Task: estimate the DFT (r2SCAN) result for the 119Sn Mössbauer spectrum of Pd6AuSn in P4/mmm.
Answer: isomer shift at Sn nuclei (CaSnO₃ or SnO₂ standard) 1.46 mm/s, quadrupole splitting (QS) at the Sn site 0.27 mm/s, Vzz(Sn) -3.21 ×10²¹ V/m² and EFG asymmetry (Sn) 0.00

Q: What does DFT (r2SCAN) give for the 119Sn Mössbauer resonance in intermetallic SrCu₉Sn₄ in I4/mcm, No. 140?
A: The isomer shift at Sn nuclei (CaSnO₃ or SnO₂ standard) is 1.62 mm/s, the quadrupole splitting (QS) at the Sn site is -0.97 mm/s, the Vzz(Sn) is 10.8 ×10²¹ V/m² and the EFG asymmetry (Sn) is 0.72.

Q: What does DFT (r2SCAN) give for the 119Sn Mössbauer spectrum of PtSn4 in Ccce?
A: The isomer shift at Sn nuclei (CaSnO₃ or SnO₂ standard) is 2.39 mm/s, the quadrupole splitting (QS) at the Sn site is -0.25 mm/s, the Vzz(Sn) is 2.82 ×10²¹ V/m² and the EFG asymmetry (Sn) is 0.71.

Task: estimate the DFT (r2SCAN) result for the 119Sn Mössbauer resonance in intermetallic Zr₉In₂Sn in P4/mmm, No. 123.
Answer: isomer shift at Sn nuclei (CaSnO₃ or SnO₂ standard) 1.48 mm/s, quadrupole splitting (QS) at the Sn site -0.04 mm/s, Vzz(Sn) 0.50 ×10²¹ V/m² and EFG asymmetry (Sn) 0.00

Q: What does DFT (r2SCAN) give for the 119Sn Mössbauer resonance in intermetallic Pt₅GaSn in P4/mmm, No. 123?
A: The isomer shift at Sn nuclei (CaSnO₃ or SnO₂ standard) is 1.25 mm/s, the quadrupole splitting (QS) at the Sn site is 0.09 mm/s, the Vzz(Sn) is -1.09 ×10²¹ V/m² and the EFG asymmetry (Sn) is 0.00.

Q: What does DFT (r2SCAN) give for the 119Sn Mössbauer resonance in intermetallic La₈GaSn₂ in C2/m, No. 12?
A: The isomer shift at Sn nuclei (CaSnO₃ or SnO₂ standard) is 1.83 mm/s, the quadrupole splitting (QS) at the Sn site is 0.43 mm/s, the Vzz(Sn) is -4.65 ×10²¹ V/m² and the EFG asymmetry (Sn) is 0.84.

Task: estimate the DFT (r2SCAN) result for the 119Sn Mössbauer spectrum of CoSc2SnO6 in R3.
Answer: isomer shift at Sn nuclei (CaSnO₃ or SnO₂ standard) 0.23 mm/s, quadrupole splitting (QS) at the Sn site -0.23 mm/s, Vzz(Sn) 2.73 ×10²¹ V/m² and EFG asymmetry (Sn) 0.00

Task: estimate the DFT (r2SCAN) result for the 119Sn Mössbauer spectrum of LiCuSnO4 in C2/m.
Answer: isomer shift at Sn nuclei (CaSnO₃ or SnO₂ standard) 0.27 mm/s, quadrupole splitting (QS) at the Sn site 1.03 mm/s, Vzz(Sn) -11.7 ×10²¹ V/m² and EFG asymmetry (Sn) 0.62

Q: What does r2SCAN+rVV10 give for the 119Sn Mössbauer resonance in silver mercury tin telluride (Ag₂HgSnTe₄) in I-42m, No. 121?
A: The isomer shift at Sn nuclei (CaSnO₃ or SnO₂ standard) is 1.97 mm/s, the quadrupole splitting (QS) at the Sn site is -0.01 mm/s, the Vzz(Sn) is 0.151 ×10²¹ V/m² and the EFG asymmetry (Sn) is 0.00.

Task: estimate the DFT (r2SCAN) result for the 119Sn Mössbauer spectrum of Ag2NiSnF8 in P2/m.
Answer: isomer shift at Sn nuclei (CaSnO₃ or SnO₂ standard) -0.17 mm/s, quadrupole splitting (QS) at the Sn site -0.65 mm/s, Vzz(Sn) 7.80 ×10²¹ V/m² and EFG asymmetry (Sn) 0.28

Q: What does r2SCAN+rVV10 give for the 119Sn Mössbauer resonance in rubidium sodium tin bromide (RbNa₂Sn₂Br₇) in Imm2, No. 44?
A: The isomer shift at Sn nuclei (CaSnO₃ or SnO₂ standard) is 4.02 mm/s, the quadrupole splitting (QS) at the Sn site is 0.12 mm/s, the Vzz(Sn) is -1.46 ×10²¹ V/m² and the EFG asymmetry (Sn) is 0.37.

Task: estimate the DFT (r2SCAN) result for the 119Sn Mössbauer resonance in intermetallic Ta₂Sn in I4/mmm, No. 139.
Answer: isomer shift at Sn nuclei (CaSnO₃ or SnO₂ standard) 1.47 mm/s, quadrupole splitting (QS) at the Sn site 0.37 mm/s, Vzz(Sn) -4.47 ×10²¹ V/m² and EFG asymmetry (Sn) 0.00

Task: estimate the r2SCAN+rVV10 result for the 119Sn Mössbauer spectrum of Sr2SnSe3 in C2/c.
Answer: isomer shift at Sn nuclei (CaSnO₃ or SnO₂ standard) 3.82 mm/s, quadrupole splitting (QS) at the Sn site 0.79 mm/s, Vzz(Sn) -9.52 ×10²¹ V/m² and EFG asymmetry (Sn) 0.05

Task: estimate the DFT (r2SCAN) result for the 119Sn Mössbauer resonance in intermetallic Y₂CuSn in P2₁/m, No. 11.
Answer: isomer shift at Sn nuclei (CaSnO₃ or SnO₂ standard) 1.75 mm/s, quadrupole splitting (QS) at the Sn site 0.23 mm/s, Vzz(Sn) -2.63 ×10²¹ V/m² and EFG asymmetry (Sn) 0.44

Task: estimate the r2SCAN+rVV10 result for the 119Sn Mössbauer resonance in yttrium gold tin telluride (YAuSnTe₃) in Cmcm, No. 63.
Answer: isomer shift at Sn nuclei (CaSnO₃ or SnO₂ standard) 3.69 mm/s, quadrupole splitting (QS) at the Sn site -0.38 mm/s, Vzz(Sn) 4.46 ×10²¹ V/m² and EFG asymmetry (Sn) 0.37

Task: estimate the DFT (r2SCAN) result for the 119Sn Mössbauer resonance in intermetallic Sc₃Co₂RuSn₃ in P-62m, No. 189.
Answer: isomer shift at Sn nuclei (CaSnO₃ or SnO₂ standard) 1.63 mm/s, quadrupole splitting (QS) at the Sn site -1.32 mm/s and Vzz(Sn) 15.9 ×10²¹ V/m²

Q: What does DFT (r2SCAN) give for the 119Sn Mössbauer spectrum of CuSnP in P-6m2?
A: The isomer shift at Sn nuclei (CaSnO₃ or SnO₂ standard) is 3.47 mm/s, the quadrupole splitting (QS) at the Sn site is -0.39 mm/s, the Vzz(Sn) is 4.68 ×10²¹ V/m² and the EFG asymmetry (Sn) is 0.00.

Task: estimate the DFT (r2SCAN) result for the 119Sn Mössbauer resonance in intermetallic Hf₆PdSn₂ in P-62m, No. 189.
Answer: isomer shift at Sn nuclei (CaSnO₃ or SnO₂ standard) 1.64 mm/s, quadrupole splitting (QS) at the Sn site -1.10 mm/s, Vzz(Sn) 13.3 ×10²¹ V/m² and EFG asymmetry (Sn) 0.00

Task: estimate the DFT (r2SCAN) result for the 119Sn Mössbauer resonance in intermetallic Zn₄InSn in F-43m, No. 216.
Answer: isomer shift at Sn nuclei (CaSnO₃ or SnO₂ standard) 2.91 mm/s and quadrupole splitting (QS) at the Sn site 0.00 mm/s

Task: estimate the DFT (r2SCAN) result for the 119Sn Mössbauer resonance in yttrium rhodium tin arsenide (Y₃Rh₉Sn₃As₂) in P-62m, No. 189.
Answer: isomer shift at Sn nuclei (CaSnO₃ or SnO₂ standard) 1.45 mm/s, quadrupole splitting (QS) at the Sn site -0.02 mm/s, Vzz(Sn) 0.175 ×10²¹ V/m² and EFG asymmetry (Sn) 0.90

Q: What does DFT (r2SCAN) give for the 119Sn Mössbauer resonance in potassium scandium tin fluoride (KScSnF₆) in P3, No. 143?
A: The isomer shift at Sn nuclei (CaSnO₃ or SnO₂ standard) is 4.03 mm/s, the quadrupole splitting (QS) at the Sn site is 1.07 mm/s, the Vzz(Sn) is -12.9 ×10²¹ V/m² and the EFG asymmetry (Sn) is 0.00.

Q: What does r2SCAN+rVV10 give for the 119Sn Mössbauer resonance in calcium lead tin selenide (CaPb₂SnSe₄) in P2/m, No. 10?
A: The isomer shift at Sn nuclei (CaSnO₃ or SnO₂ standard) is 3.79 mm/s, the quadrupole splitting (QS) at the Sn site is -0.05 mm/s, the Vzz(Sn) is 0.63 ×10²¹ V/m² and the EFG asymmetry (Sn) is 0.14.

Task: estimate the DFT (r2SCAN) result for the 119Sn Mössbauer resonance in zirconium titanium tin carbide (ZrTiSnC) in P-3m1, No. 164.
Answer: isomer shift at Sn nuclei (CaSnO₃ or SnO₂ standard) 2.07 mm/s, quadrupole splitting (QS) at the Sn site 2.56 mm/s, Vzz(Sn) -30.8 ×10²¹ V/m² and EFG asymmetry (Sn) 0.00

Task: estimate the DFT (r2SCAN) result for the 119Sn Mössbauer resonance in SnW₃(PO₄)₆ in P1, No. 1.
Answer: isomer shift at Sn nuclei (CaSnO₃ or SnO₂ standard) -0.34 mm/s, quadrupole splitting (QS) at the Sn site -0.12 mm/s, Vzz(Sn) 1.44 ×10²¹ V/m² and EFG asymmetry (Sn) 0.07